At the DFT-r2SCAN level, orthorhombic Ti₂WVSi₄ [Pmmm] shows a mass density of 6.545 g/cm^3, a mean nearest-neighbor separation of 2.515 angstrom, a lattice parameter a of 3.443 angstrom, a lattice constant b of 4.410 angstrom, a unit cell dimension c of 7.400 angstrom and a W-site bond length averaged over the 12 nearest neighbours of 2.750 angstrom.